Simulation summary

r2SCAN+rVV10 predicts that one Ne atom in glassy GeS$_2$ (at one cell's lowest site, centred 3.33 Å from the nearest atom of the undisturbed glass, closest contact Ne to S 3.34 Å, at rest) (remark: a learned potential made the glass) has a Bader topological charge of Ne of -0.02 e, a maximum atomic displacement of the glass of 0.02 Å and an energy cost of deforming the glass of 0.00 eV.

r2SCAN+rVV10 predicts that one Ne atom in glassy Zr$_2$Al$_2$O$_7$ (at one cell's lowest site, centred 2.04 Å from the nearest atom of the undisturbed glass, closest contact Ne to O 2.46 Å, at rest) (remark: a learned potential made the glass; bonds of the glass change) has a Bader topological charge of Ne of -0.06 e, a maximum atomic displacement of the glass of 1.04 Å, an energy cost of deforming the glass of 0.46 eV and a host distortion energy retained after the gas is removed of 0.29 eV.